## NaMn3O6 (sodium manganese oxide) (No. 12)
r2SCAN+U results
energy of formation: -1.9 eV/atom

## TlSr4BiCu2O10 (I4/mmm)
r2SCAN results
density: 7.03 g/cm³
energy above competing phases: 39 meV/atom
cohesive energy: 4.52 eV/atom
states at Fermi level: 0.12 per eV per atom

## intermetallic Ba3MgBi2 (No. 123)
PBE results
energy of formation: -0.7 eV/atom

## Na2Pb3Se5 (C2/m)
r2SCAN results
volume: 27 Å³/atom

## Cs3VO4 (I-42m)
PBE results
energy of formation: -2.1 eV/atom

## RbLaS2 (R-3m)
PBE results
density: 3.85 g/cm³
energy above competing phases: -147 meV/atom
cohesive energy: 4.69 eV/atom

## NaRa2IO6 (No. 225)
r2SCAN results
volume: 15 Å³/atom

## YRhSi3 (yttrium rhodium silicide) (No. 107)
r2SCAN results
volume: 17 Å³/atom

## LiMnS2 (lithium manganese sulfide) (No. 141)
r2SCAN+rVV10 results
density: 3.27 g/cm³
cohesive energy: 3.97 eV/atom

## Pb2I3Cl (No. 146)
PBE results
net moment: 0.0 μB/atom

## intermetallic YPtCd2 (No. 63)
r2SCAN results
energy of formation: -0.7 eV/atom

## intermetallic LiHgInPb (No. 25)
r2SCAN results
energy of formation: -0.1 eV/atom